| Crystal | System | Theory | Remark | Segregation energy from the film's middle (negative if favorable) [eV per Al] |
|---|---|---|---|---|
| a free-standing (111) film of 6 cation layers cut from polar orthorhombic (Pca21) ZrO2 | polar axis c, with 1 × (OH⁻ added on the positive face and H⁺ added on the negative face), doped with 1 Al for Zr and 1 interstitial H per 46 Å² cell, dopants in the outermost cation layer at the polarization's positive face | LDA on r²SCAN+rVV10 geometries | the same calculation in r2SCAN+rVV10 missed its lab check | -1.239 |